Calculated properties

According to SevenNet-l3i5 (machine-learned potential), Sn4C3Ge [P3m1] (remark: doubtful: it includes the strain energy of another functional's geometry) has a ΔH_f of 0.7 eV/atom.
At the MACE-MPA-0 (machine-learned potential) level, CaHfCo5Ni5 [Cmm2] shows a ΔH_f of -0.1 eV/atom.